DFT results

## Cs2Ga2As2O (C2/m)
WC results
mean atomic volume: 25.9 Å³ per atom